First-principles data

With HSE, we obtain for Ge2ON2 (Imm2) a calculated band gap of 4.31 eV.
With HSE, we obtain for RbZr₂N₃ (I4/mmm) a calculated band gap of 2.08 eV.